First-principles data

Within LAK with a full core hole on r2SCAN geometries, an O atom (neighbours Ga at 1.87 Å (which has 4 O), Zn at 2.08 Å (4 O), Zn at 2.13 Å (4 O), In at 2.19 Å (6 O)) in amorphous InGaZnO4 of low density (5.24 g/cm³) (defect-free, quenched sample 2, 1 eV broadening, energy scale calibrated to ZnO's measured peak) (remark: such values missed their lab check; a learned potential made the glass) is found to have a photon energy at which the O K-edge absorption cross section first reaches 0.25 Mb of 532.24 eV, a center of gravity of the O K-edge absorption from 528 to 548 eV of 538.30 eV, a 1st peak energy in O K-XANES (of 3 peaks) of 534.2 eV, a photon energy of O K-edge absorption peak 2 of 3 of 536.4 eV and an energy of the 3rd of 3 absorption maxima at the oxygen K edge of 538.7 eV.